First-principles data

Within r2SCAN+rVV10, NiPt<sub>5</sub>Se<sub>12</sub> (space group C2/m) is found to have a shear modulus of 25.8 GPa, a Young's modulus of 65.0 GPa, a Poisson ratio of 0.26, a density of 8.52 g/cm³, a hydrostatic bulk modulus of 29.3 GPa and a universal anisotropy index of 4.4.